First-principles data

Hf3ZrC2N2 [#6], neutral N-site vacancy (next to 5 Hf and 1 Zr), 32 atoms per supercell, pure elements as reference by LDA (remark: doubtful: it includes the strain energy of another functional's geometry) -> formation energy E_f 4.40 eV
gallium(II) selenide (GaSe), neutral Se-site vacancy in a sheet, 32-atom supercell, Se-rich conditions by GGA-PBEsol -> formation energy E_f 2.19 eV
CdZn5S3Se3 [#156], neutral S-on-Se antisite defect (next to 3 Cd and 1 Zn), 36 atoms per supercell, pure elements as reference by PET-OMat-S (machine-learned potential) -> formation energy E_f -0.28 eV
NaLiS2 [#156], neutral Li-site vacancy (site 3 of 4), 48 atoms per supercell, pure elements as reference by GGA-PBE -> formation energy E_f 2.28 eV